First-principles data

Q: What does WC give for TiV<sub>3</sub>O<sub>8</sub> (Immm)?
A: The density of electronic states g(E) within roughly 0.4 eV on either side of the Fermi level is 0.488 states/eV per atom, the spin polarization P close to the Fermi level is 88.66 % and the largest on-site spin moment is 0.975 Bohr magnetons.

Q: What does HSE06 hybrid DFT give for a substitutional C impurity in alpha-Sn (Fd-3m) (1 of 32 replaced)?
A: The density of electronic states g(E) within roughly 0.4 eV on either side of the Fermi level is 0.063 states/eV per atom.

Q: What does r2SCAN+SOC give for Cu<sub>2</sub>RhSe<sub>4</sub> (P2/m)?
A: The density of electronic states g(E) within roughly 0.4 eV on either side of the Fermi level is 0.415 states/eV per atom.

Task: estimate the HSE06 hybrid DFT result for a neutral H interstitial in TiNb2Al2 (P4/mbm) (30-atom cell).
Answer: density of electronic states g(E) within roughly 0.4 eV on either side of the Fermi level 0.466 states/eV per atom